{"formula": "a Ge dangling bond (backed by two Ge and one Si) near the interface of SiO2 on relaxed Si0.25Ge0.75(001)", "case": "0.5 Å into the Si0.25Ge0.75 from interface 2, total charge 0, reaction: Ge• + NH3 → Ge-NH2 + H", "xc": "r²SCAN", "remark": "one path at one site in one model; the bonds that change differ from those named; the released atom ends up bonded, not free; the reactants have a lower arrangement; not checked against measurements", "forward energy barrier [eV]": 0.97, "total-energy change from initial to final state [eV]": 0.56}
{"formula": "Si₂Ge≡Ge• centre near the SiO2/relaxed Si0.5Ge0.5(001) interface", "case": "1.4 Å into the Si0.5Ge0.5 from interface 1, total charge 0, reaction: Ge-H + H2O → Ge-OH + H2", "xc": "r2SCAN+rVV10", "remark": "one path at one site in one model; not checked against measurements", "forward energy barrier [eV]": 1.51, "reverse barrier [eV]": 1.11, "total-energy change from initial to final state [eV]": 0.40}
{"formula": "SiO2 on a Si(001) substrate (model #2)", "case": "Si dangling bond (backed by three Si, a centre of the Pb family) near the interface, 1.1 Å into the Si from interface 1, total charge 0, reaction: Si-H → bare Si + H in a nearby bond", "xc": "HSE", "remark": "one path at one site in one model; this method missed its lab check", "forward energy barrier [eV]": 2.67, "reverse barrier [eV]": 0.69, "total-energy change from initial to final state [eV]": 1.98}
{"formula": "Si dangling bond with three O back-bonds near the nitrided SiO2/Si0.75Ge0.25(110) interface, with the Si0.75Ge0.25 strained to Si", "case": "6.1 Å into the amorphous SiO2 from interface 1, total charge +1, reaction: Si-H + H on an anion → bare Si + H2", "xc": "HISS", "remark": "one path at one site in one model; the same calculation in HSE06 missed its lab check", "forward energy barrier [eV]": 0.63, "reverse barrier [eV]": 0.20, "total-energy change from initial to final state [eV]": 0.43}
{"formula": "three-Ga-backed N dangling-bond trap near SiO2 on polar-face GaN", "case": "0.9 Å into the GaN from interface 2, the N face, (000-1), of GaN against SiO2, total charge 0, reaction: N-H + H′2 → N-H′ + HH′", "xc": "HSE", "remark": "one path at one site in one model; an end point may not be fully relaxed; not checked against measurements", "forward energy barrier [eV]": 2.47, "reverse barrier [eV]": 2.47, "total-energy change from initial to final state [eV]": 0.00}
{"formula": "near-interface dangling-bond defect on a Si atom bonded to three C atoms, in SiO2 on the polar (0001)/(000-1) surfaces of 4H-SiC", "case": "0.8 Å into the 4H-SiC from interface 1, the Si face, (0001), of 4H-SiC against SiO2, total charge 0, reaction: Si-H → bare Si + H on a nearby anion", "xc": "RPBE", "remark": "one path at one site in one model; the same calculation in HSE06 missed its lab check", "forward energy barrier [eV]": 2.82}
{"formula": "missing oxygen atom near the interface of o-HfO2(100) on a-SiO2", "case": "5.8 Å into the orthorhombic HfO2 from interface 1, total charge 0, reaction: among the atoms of the O vacancy + H2, a step that breaks Hf-H and forms Hf-H and Hf-H", "xc": "HISS", "remark": "one path at one site in one model; a more direct path may be much lower; the start was held apart, and is no minimum; a doubtful saddle; no saddle lies above both ends; not checked against measurements", "forward energy barrier [eV]": 0.00}
{"formula": "Ge dangling bond back-bonded to three Ge atoms near the Al2O3/Ge(001) interface", "case": "0.7 Å into the Ge from interface 1, the upper (001) face of Ge against Al2O3, total charge 0, reaction: Ge-H + H2O → Ge-OH + H2", "xc": "HSE", "remark": "one path at one site in one model; an end point may not be fully relaxed; more than one step, with one saddle converged; the path dips below its start; not checked against measurements", "forward energy barrier [eV]": 1.20}
{"formula": "normal As–As bond in the vicinity of the GaAs(001)/Al2O3 interface (GaAs with As termination)", "case": "1.0 Å into the GaAs from interface 1, the upper As-terminated (001) face of GaAs against Al2O3, total charge 0, reaction: among the atoms of As-As + HF, a step that breaks As-H and forms As-H", "xc": "r2SCAN+rVV10", "remark": "one path at one site in one model; a more direct path may be much lower; not checked against measurements", "forward energy barrier [eV]": 1.65, "reverse barrier [eV]": 1.06}
{"formula": "Si dangling bond back-bonded to three Si atoms near the HfSiO4/Si(001) interface", "case": "0.6 Å into the Si from interface 1, the upper (001) face of Si against HfSiO4, total charge 0, reaction: Si-H + HCl → Si-Cl + H2", "xc": "RPBE", "remark": "one path at one site in one model; not checked against measurements", "forward energy barrier [eV]": 0.31, "reverse barrier [eV]": 1.16, "total-energy change from initial to final state [eV]": -0.84}
{"formula": "N vacancy near the heterointerface of Al0.25Ga0.75N grown pseudomorphically on GaN(0001)", "case": "1.6 Å into the GaN from interface 1, the Ga face, (0001), of GaN against Al0.25Ga0.75N, total charge +2, reaction: H in the N vacancy → the vacancy + H on a nearby anion", "xc": "HSE", "remark": "one path at one site in one model; an end point may not be fully relaxed; not checked against measurements", "forward energy barrier [eV]": 2.34, "reverse barrier [eV]": 0.99, "total-energy change from initial to final state [eV]": 1.35}
{"formula": "an N dangling bond (backed by two Si) near the interface of Si3N4 on Si(001)", "case": "1.6 Å into the amorphous Si3N4 from interface 1, total charge +1, reaction: N-H → bare N + H in a nearby bond", "xc": "r²SCAN", "remark": "one path at one site in one model; the bonds that change differ from those named; a carrier stays in the bands, so the reacting atoms have another charge; not checked against measurements", "forward energy barrier [eV]": 2.30}